First-principles data

Task: estimate the DFT (r2SCAN) result for C10H14Cl2N10O in P2/c.
Answer: r2SCAN band gap without spin-orbit coupling 3.69 eV

Task: estimate the DFT (r2SCAN) result for NaEuTiNbO6F in Imma.
Answer: magnetisation μ0M 0.52 T

Task: estimate the r2SCAN shifted to the HSE06 gap result for Zn2VO3(PO4) in Cm.
Answer: index of refraction at 589 nm along a principal axis tilted 3° from a 1.98, real part of the refractive index for E ∥ b at 589 nm 2.05 and n(589 nm) nearly ⊥ ab 2.07

In experiments on Ag2CdGeS4 (Pna21), the density is 4.827 g/cm³ (orthorhombic, Pna2_1, X-ray density).
Task: estimate the DFT (r2SCAN) result for Ag2CdGeS4 in Pna21.
Answer: shear modulus of elasticity 15.6 GPa, elastic modulus 43.0 GPa, Poisson coefficient 0.38, calculated density 4.76 g/cc, hydrostatic bulk modulus 58.3 GPa and universal anisotropy 0.25

Q: What does r2SCAN+rVV10 give for CaIn4Se7 in Pmn21?
A: The theoretical bandgap is 1.71 eV.

Task: estimate the DFT (r2SCAN) result for BaCu2Ge in Pmmn.
Answer: CIE L* 76, color coordinate a* 2, CIELAB b* 9 and CIE 1976 a,b chroma 9

Task: estimate the DFT (r2SCAN) result for FeNi3B2 in Fmm2.
Answer: K0 257 GPa

Task: estimate the r2SCAN+rVV10 result for LiNpSn2Br8 in P2/m.
Answer: magnetic moment at the Np site 3.76 μ_B

Task: estimate the DFT (r2SCAN) result for MoPt6Zn in P4/mmm.
Answer: V/N 15.0 A^3/atom

Task: estimate the DFT (r2SCAN) result for HfTa6Mo2 in C2/m.
Answer: real part of the dielectric constant at a wavelength of 633 nm -1.6 and ε2 at 633 nm 17

Task: estimate the hybrid DFT (HSE06) result for Ag4Sn in I4/m.
Answer: theoretical bandgap 0.00 eV

Q: What does GW (G0W0 from r2SCAN) give for BiGeTe3 in P-31m?
A: The theoretical direct band gap is 0.83 eV, the spectral weight of the quasiparticle peak at the VBM is 0.75 and the spectral weight of the quasiparticle peak at the CBM is 0.76.

Q: What does r2SCAN+rVV10 give for LaZnInSe3 in Cmcm?
A: The V/N is 28.4 A^3/atom.

Q: What does DFT (r2SCAN) give for Li3NpS3 in R-3?
A: The absolute local spin moment on Np including SOC is 3.52 μ_B.

Q: What does DFT (r2SCAN) give for Pd8Si2Sb in C2/m?
A: The occupation n_5p per Sb atom is 3.3 and the occupied Sb 5p band centre relative to EF is -4.26 eV.

Task: estimate the DFT (r2SCAN) result for Hf2ZrNbN in P4/mmm.
Answer: ρλ product along the least favorable axis 12.6 ×10⁻¹⁶ Ω m²

Q: What does r2SCAN+rVV10 give for TlGeS2 in Pnma?
A: The elastic modulus c11 is 40.6 GPa, the elastic modulus c12 is 10.9 GPa, the elastic modulus c13 is 13.1 GPa, the elastic modulus c22 is 80.6 GPa, the elastic modulus c23 is 9.2 GPa and the elastic modulus c33 is 36.1 GPa.

Task: estimate the DFT (r2SCAN) result for Pr3Sn5 in Cmcm.
Answer: Fermi-level density of states 0.64 per eV per atom

Task: estimate the r2SCAN+rVV10 result for PbTe2 in I4/mcm.
Answer: shear modulus of elasticity 17.6 GPa, elastic modulus 46.4 GPa, Poisson coefficient 0.32, calculated density 7.75 g/cc, hydrostatic bulk modulus 42.9 GPa and universal anisotropy 2.2

Task: estimate the hybrid DFT (HSE06) result for K3Lu(PO4)2 in P-3.
Answer: theoretical direct band gap 6.90 eV and theoretical Eg (with SOC) 6.84 eV

Q: What does DFT (r2SCAN) give for Tl2RhF5 in C2/c?
A: The avg. Bader vol. (Tl) is 27.8 Å³, the avg. Bader vol. (Rh) is 12.1 Å³ and the avg. Bader vol. (F) is 13.7 Å³.

Q: What does r2SCAN+rVV10 give for SrYTe2 in R-3m?
A: The avg. Bader vol. (Sr) is 20.1 Å³, the avg. Bader vol. (Y) is 17.6 Å³ and the avg. Bader vol. (Te) is 45.7 Å³.

Task: estimate the DFT (r2SCAN) result for Y4SiSe3 in I4/mmm.
Answer: nearest-neighbour Y–Si distance 2.80 Å and nearest-neighbour Y–Se distance 2.89 Å

Q: What does hybrid DFT (HSE06) give for delafossite CuAlO2 in R-3m?
A: The theoretical direct band gap is 3.98 eV and the theoretical Eg (with SOC) is 3.49 eV.

Task: estimate the DFT (r2SCAN) result for Ti5FeZn4 in P4/mmm (remark: metallic, and in good metals electrons carry most of the heat).
Answer: Pugh's ductility index (B/G) 2.25, longitudinal sound velocity 5.59 km s⁻¹, vt 2.95 km s⁻¹, Debye sound velocity vD 3.30 km s⁻¹, Debye temperature 398 K and minimum lattice thermal conductivity 1.1 W/m·K

Task: estimate the r2SCAN+rVV10 result for C12H10ClNO2Ru in P-1.
Answer: elastic modulus c44 12.1 GPa, elastic modulus c55 6.5 GPa, elastic modulus c66 6.9 GPa, elastic modulus c14 0.1 GPa, elastic modulus c15 -1.3 GPa and elastic modulus c16 0.4 GPa

Task: estimate the DFT (r2SCAN) result for Ta3N5 in Cmcm.
Answer: electron band mass 0.48 m₀

Task: estimate the DFT (r2SCAN) result for KSmP2S6 in P21.
Answer: shear modulus of elasticity 12.7 GPa, elastic modulus 31.9 GPa, Poisson coefficient 0.25, calculated density 3.01 g/cc, hydrostatic bulk modulus 19.8 GPa and universal anisotropy 1.2

Q: What does r2SCAN+rVV10 give for Rb2PuS3 in C2/m?
A: The V/N is 29.4 A^3/atom.

Q: What does r2SCAN shifted to the HSE06 gap give for Cs2Sn(IO3)6 in R-3?
A: The energy at which direct absorption first reaches 1 per micrometre is 4.74 eV, the theoretical energy difference ΔE (absorption onset minus band gap) is 0.13 eV, the energy at which direct absorption first reaches 10 per micrometre is 4.79 eV, the optical absorption coefficient for vertical transitions at a wavelength of 589 nm is 0.00 per μm and the photovoltaic efficiency limit of a 0.5 μm film from direct optical transitions is 0.0 %.

Q: What does r2SCAN+U give for Cs4Cu3F10 in C2/m?
A: The nearest-neighbour Cu–F distance is 1.86 Å and the nearest-neighbour Cs–F distance is 3.02 Å.

Q: What does DFT (r2SCAN) give for SrNi2Sn in Pmma?
A: The DOS at EF with SOC is 0.78 per eV per atom.